Simulation summary

S(O)H<sub>2</sub> → S(O)H + H (gas phase) was studied in CCSD(T)//ωB97X-D3(BJ) (remark: not checked against measurements), where its bond dissociation energy at 0 K equals 2.41 eV. Within B2GP-PLYP-D3(BJ)//ωB97X-D3(BJ), the gas-phase dissociation Sn(nBu)Cl2 → SnCl2 + nBu (remark: not checked against measurements) is found to have a bond dissociation energy at 0 K of 0.86 eV. Within ωB97M-V//ωB97X-D3(BJ), the AgCl + CO dissociation channel of the isolated AgCl(CO) molecule (remark: not checked against measurements) is found to have a bond dissociation energy at 0 K of 0.97 eV. Within PBE0-D3(BJ)//ωB97X-D3(BJ), the gas-phase dissociation TeH(tBu) → Te(tBu) + H (remark: not checked against measurements) is found to have a bond dissociation energy at 0 K of 2.66 eV. the gas-phase dissociation ZrCl4(thf) → ZrCl4 + THF (thf: tetrahydrofuran) was studied in r²SCAN-D4//ωB97X-D3(BJ) (remark: not checked against measurements), where its bond dissociation energy at 0 K equals 0.89 eV. Within r²SCAN-D4//ωB97X-D3(BJ), the gas-phase dissociation SrMe2 → SrMe + CH3 (remark: not checked against measurements) is found to have a bond dissociation energy at 0 K of 1.80 eV. CH<sub>3</sub>Cl → CH<sub>3</sub> + Cl (gas phase) was studied in ωB97M-V//ωB97X-D3(BJ) (remark: not checked against measurements), where its bond dissociation energy at 0 K equals 3.59 eV. BF<sub>2</sub>(OH<sub>2</sub>) → BF(OH<sub>2</sub>) + F (gas phase) was studied in r²SCAN-D4//ωB97X-D3(BJ) (remark: not checked against measurements; a ligand is only loosely held, with no true bond), where its bond dissociation energy at 0 K equals 5.46 eV. MoO<sub>2</sub>Cl(NH<sub>2</sub>) → MoO<sub>2</sub>(NH<sub>2</sub>) + Cl (gas phase) was studied in B2GP-PLYP-D3(BJ)//ωB97X-D3(BJ) (remark: not checked against measurements), where its bond dissociation energy at 0 K equals 4.42 eV. Within PBE0-D3(BJ)//ωB97X-D3(BJ), the gas-phase dissociation PH2(NEt2) → PH(NEt2) + H (remark: not checked against measurements) is found to have a bond dissociation energy at 0 K of 2.96 eV. the gas-phase dissociation AlMe2(SiH3) → AlMe2 + SiH3 was studied in PBE0-D3(BJ)//ωB97X-D3(BJ) (remark: not checked against measurements), where its bond dissociation energy at 0 K equals 2.92 eV. WOCl<sub>2</sub> → WOCl + Cl (gas phase) was studied in PBE0-D3(BJ)//ωB97X-D3(BJ) (remark: not checked against measurements; a ground state's spin is unsure), where its bond dissociation energy at 0 K equals 4.64 eV.